Computed values

Compound, Symmetry, System, Method, E_surf [J/m^2]
FeB-type NdPt(001) surface, -, "top layer NdPt, then NdPt", DFT-r2SCAN, 1.12
LaPdP(10-12) surface, "P63/mmc, #194", "top layer PdP, then 2 La", DFT-r2SCAN, 1.03
CoP2 (cobalt diphosphide), "P21/c, #14", "(001) slab, top layer P, then P and Co", DFT-r2SCAN, 1.38
SrYScTe4(100) surface, "P2/m, #10", "top layer half a layer of Sc, then Te", r2SCAN+rVV10, 0.66
Sr2Ti6O13(100) surface, "C2/m, #12", "top layer half a layer of O, then Sr", r2SCAN+U, 0.89
A15 V3Au(100) surface, -, "top layer half a layer of V, then V2Au", DFT-r2SCAN, 2.40
SrY2O4 (strontium yttrium oxide), "Cmcm, #63", "(130) slab, top layer SrO, then 2 O", DFT-r2SCAN, 0.95
β-tin tetraborate(100) surface, -, "top layer half a layer of SnO, then B", DFT-r2SCAN, 0.71
KH (potassium hydride), "Fm-3m, #225", "(100) slab, top layer KH, then KH", DFT-r2SCAN, 0.16
NaMoSbO5(110) surface, "P21/c, #14", "top layer Na, then O", DFT-r2SCAN, 0.42
W2C (ditungsten carbide), "Pnnm, #58", "(010) slab, top layer W, then C", DFT-r2SCAN, 3.38
SrZn2Ge2, I4/mmm, "(103) surface, ending in Zn over Ge", DFT-r2SCAN, 0.57
HfAs2, Pnma, "(210) surface, ending in Hf over As", DFT-r2SCAN, 0.97
Li2CoGeS4(010) surface, "Pc, #7", "top layer LiCoS2, then S", DFT-r2SCAN, 0.48
LaAg2(001) surface, "Imma, #74", "top layer La, then 2 Ag", DFT-r2SCAN, 1.16
MnZr(BO3)2(01-12) surface, "R-3, #148", "top layer half a layer of O, then half a layer of B2O2, half a layer of O and MnZr", r2SCAN+U, 0.78
SmTe2 (samarium ditelluride), "P4/nmm, #129", "(001) slab, top layer Te, then Sm", r2SCAN+rVV10, 0.57
BaLa2ZnO5, I4/mcm, "(112) surface, ending in half a plane of Zn2O2 over O", DFT-r2SCAN, 0.98
TiCo2B4(001) surface, "Immm, #71", "top layer Co, then B", DFT-r2SCAN, 2.89
KAu(SO4)2, C2/c, "(010) surface, ending in 2 O over 2 O and 2 O", DFT-r2SCAN, 0.11
CuIn, P6/mmm, "(10-10) surface, ending in half a plane of CuIn over In", DFT-r2SCAN, 0.92
Ti2GaN(10-10) surface, "P63/mmc, #194", "top layer half a layer of N, then Ti2Ga", DFT-r2SCAN, 2.27
Pb6S5(131) surface, "C2/m, #12", "top layer Pb6S5, then Pb6S5", r2SCAN+rVV10, 0.34
Ba3Gd2O7(001) surface, "I4/mmm, #139", "top layer O, then Ba", DFT-r2SCAN, 0.65